First-principles data

With r2SCAN+rVV10, we obtain for initially bare Ni(110), after adsorbing 17.7 H per nm² (0.68 nm² cell) (remark: from a provisional projection; its electronic state is in doubt) a bond-averaged H-Ni ICOHP for added H atoms with Ni coordination number 3 of -1.58 eV and a mean H-Ni bond order (ICOBI) for added H bonded to 3 Ni of 0.22.